SevenNet-l3i5 (machine-learned potential) predicts that a vanadium atom occupying a Ru lattice site in orthorhombic RuB2 (1 in 8) has a substitutional energy of 0.00 eV.
GGA-PBEsol gives a Zr atom occupying a Hf lattice site (Zr_Hf) in intermetallic MgHfBi (I4/mmm) (1 in 10) a substitutional energy of -0.33 eV.
r²SCAN gives Pb substituting for Cu in CuHg2InS4 (Pmn21) (1 in 4) a substitutional energy of 1.01 eV.
LDA gives a Ga atom occupying a Si lattice site (Ga_Si) (site 6 of 9) in Sn2Si9C (P3m1) (1 in 27) (remark: doubtful: it includes the strain energy of another functional's geometry) a substitutional energy of 0.12 eV.
HSE predicts that a Zn atom occupying an Al lattice site (Zn_Al) (next to 2 Co and 6 Ru) in intermetallic Ru2CoAl3 (Fmmm) (1 in 12) (remark: doubtful: it includes the strain energy of another functional's geometry) has a substitutional energy of 2.01 eV.
GGA-PBEsol gives a Sb atom occupying a Sn lattice site (Sb_Sn) (next to 2 Ge and 2 Sn) in ordered Sn0.375Si0.125Ge0.5 (Pmm2) (1 in 12) a substitutional energy of 0.42 eV.
MACE-MPA-0 (machine-learned potential) predicts that Te substituting for Sn in stannite Cu2CdSnS4 (I-42m) (1 in 4) has a substitutional energy of 1.96 eV.
GGA-PBEsol predicts that a Ta atom occupying a Nb lattice site (Ta_Nb) in titanium niobium gallium carbide TiNbGaC (P-6m2) (1 in 8) has a substitutional energy of -0.02 eV.